Crystal	Symmetry	Theory	Resistivity from phonons at 300 K (in the basal plane) [μΩ cm]	Resistivity from phonons at 300 K (along c) [μΩ cm]	Electron-phonon coupling constant λ	Electrons' mean free path at 300 K [nm]
TiMo$_{5}$	P4/mmm	DFT (r2SCAN)	5.505	7.249	0.237	16.38